Computed values

Crystal  Space group  Case  experiment  Theory  Remark  Result
LiZn2  P6/mmm, #191  -  -  DFT (PBEsol)  -  electronic density of states near the Fermi level (within about 0.2 eV) 0.262 states/eV per atom; average Fermi velocity 9.932 10⁵ m/s; G_VRH 32.75 GPa; E_VRH 82.70 GPa; elastic stiffness constant C11 134.9 GPa; elastic stiffness constant C12 40.22 GPa
Mo3PdPt2Si3  P3m1, #156  -  -  DFT (PBE)  -  cell volume per atom 18 Å^3/atom
Pt2Pd3Ge2V3  P3m1, #156  -  -  WC  -  electronic density of states near the Fermi level (within about 0.2 eV) 1.251 states/eV per atom; near-E_F spin polarization 26.08 %; largest local spin magnetic moment μ_spin 2.087 μB
HfSnCl8  P2, #3  under uniaxial strain of -4.5% in the [100] direction  -  PBE+D3(BJ)  -  cell volume per atom 27 Å^3/atom
GeSSe  P3m1  +2% uniaxial strain along [11-20]  unstrained GeSSe (α): density = 4 g/cm³  PBE+D3(BJ)  -  lattice parameter a 3.497 angstrom; c lattice constant 11.68 angstrom; density 4.862 g/cm^3; average nearest-neighbor distance ⟨d_NN⟩ 2.482 angstrom; minimum distance from S to its nearest neighbors 2.423 angstrom; largest S–ligand distance in the first coordination shell 2.468 angstrom
GaAl6As7  R3m, #160  -  -  PET-MAD-S 1.6 (machine-learned potential)  -  lowest ω_opt(Γ) (< 0 if imaginary) 38.17 1/cm
MgSnN2  R3m, #160  -  -  BLYP  without LO-TO splitting  highest-frequency Γ mode without LO–TO splitting 601 1/cm
Li2TaSbO6  R3, #146  -  -  DFT (PBE)  -  elastic stiffness constant C13 92.03 GPa; elastic stiffness constant C33 280.3 GPa; elastic stiffness constant C44 119.0 GPa; VRH Poisson's ratio 0.203; longitudinal wave velocity of the polycrystalline aggregate 6.553 km s⁻¹; v_t (polycrystal) 3.999 km s⁻¹
SiSn  C2/c  -1% biaxial strain in the (001) plane  -  DFT (PBE)  -  largest Si–ligand distance in the first coordination shell 2.620 angstrom; strain perpendicular to the (001) plane 0.853 %
orthorhombic perovskite LaMnO3  -  -1.6% biaxial strain parallel to (001)  -  DFT (PBEsol)  -  magnetic moment per atom 0.7 μ_B/atom
β-H2CoO2  -  +0.8% biaxial strain parallel to (0001)  -  r2SCAN+rVV10  doubtful: the average over energy may be far from the value at the Fermi level itself, and can even change the other way  electronic density of states near the Fermi level (within about 0.2 eV) 1.041 states/eV per atom
monoclinic Gd2O3  C2/m  -2.4% biaxial strain in the (001) plane  -  DFT (PBEsol)  -  largest Gd–ligand distance in the first coordination shell 2.691 angstrom; strain perpendicular to the (001) plane 1.634 %
NaCl-type ScP  -  -  -  DFT (PBE)  without LO-TO splitting  highest-frequency Γ mode without LO–TO splitting 303 1/cm
HgBa2CuO4  P4/mmm  +0.5% uniaxial strain along [100]  -  DFT (PBEsol)  -  electronic density of states near the Fermi level (within about 0.2 eV) 0.089 states/eV per atom; strain energy per atom 0.130 meV per atom
MnCoPd3Ni3  Pmm2  -  -  DFT (PBEsol)  -  electronic density of states near the Fermi level (within about 0.2 eV) 1.127 states/eV per atom; near-E_F spin polarization -70.33 %; largest local spin magnetic moment μ_spin 3.659 μB
MnFePd3Ni3  Amm2  +3% biaxial strain in the (001) plane  -  RPBE  -  magnetic moment per atom 1.2 μ_B/atom